orthorhombic Ho$_{3}$In$_{5}$ in Cmcm
functional: r2SCAN
remark: metallic, and in good metals electrons carry most of the heat
ratio of bulk to shear moduli (K/G): 2.34
longitudinal sound velocity v$_{L}$: 3.42 km/s
transverse sound velocity: 1.78 km/s
average sound velocity: 1.99 km/s
θ$_{D}$: 202 K
minimum lattice thermal conductivity: 0.45 W m⁻¹ K⁻¹

LiInS2 in Pna21
functional: r2SCAN
ratio of bulk to shear moduli (K/G): 2.24
longitudinal sound velocity v$_{L}$: 4.33 km/s
transverse sound velocity: 2.29 km/s
average sound velocity: 2.56 km/s
θ$_{D}$: 269 K
minimum lattice thermal conductivity: 0.62 W m⁻¹ K⁻¹